First-principles data

* amorphous form of InGaZnO4, Ga atom (bonded to 5 O; 2.97 Å from the defect) at interstitial H (charge -1; as a hydroxyl; nearest metals Ga at 2.4 Å, Ga at 2.6 Å, Zn at 2.9 Å, In at 2.9 Å and Zn at 3.0 Å): DFT (r2SCAN) (remark: not checked against measurements; a learned potential made the glass; it may ionize in a larger cell; metals trap two of the electrons, and in HSE06 such forms are almost never as stable as charge +1; includes a lasting rearrangement of the glass; without the cell's charged background, about 0.2 eV higher per unit of positive charge; with the core hole its sign may differ) Ga 1s binding energy shift without final-state effects, relative to the Ga average in the defect-free film 0.31 eV, initial-state contribution to the Ga 1s binding energy shift, referenced to the same atom with no defect present 0.08 eV